Calculated properties

Formula; Symmetry; System; Theory; Result; measured
Cs2CdNiF6; Fm-3m; -; r2SCAN+U; "largest atom-resolved magnetic moment 1.76 Bohr magnetons; μ_0M 0.00 T; energetic preference for ferromagnetism over the lowest-lying alternative ordering -3 meV per magnetic atom"; -
Gd2CBr2; P-3m1; -; r2SCAN+rVV10; average volume per atom 24.4 Å³/atom; -
CsCo3Te3; P6_3/m; -; r2SCAN+rVV10; average volume per atom 26.5 Å³/atom; -
Ir3Si; I4/mcm; compare: mixture; PBEsol; "volume calculated with the PBEsol functional 13.58 Å³/atom; PBEsol formation energy -0.408 eV/atom"; formation enthalpy -36.7 kcal/mol (298 K)
PtAuZn2; I4/mmm; -; PBE; "G 35.3 GPa; Young's modulus 98 GPa"; -
tetragonal KSbF6; P4_2/mcm; -; r²SCAN; heat of formation -2.77 eV/atom; -
NdSbO4; P21/c; -; r²SCAN; bulk modulus K 157 GPa; -
Ti3RhB4; Pmmm; -; PBE; "mass per unit volume 5.92 g/cc; atomisation energy per atom 6.80 eV/atom; N(E_F) 0.38 per eV per atom"; -
CsRb3AuCl3; Pm-3m; -; HSE06; calculated minimum direct energy gap 4.27 eV; -
Ca4MnTe5; R-3m; -; r²SCAN; magnetic moment 0.00 μB per atom; -
calcite-type ZnCO3; -; -; r2SCAN+U; magnetic moment 0.00 μB per atom; -
NaGaH3; P2_1/c; -; r²SCAN; "reaction energy for H2 evolution 0.19 eV per molecule; mass of H2 liberated in step 1 per unit mass of starting material 1.05 %"; -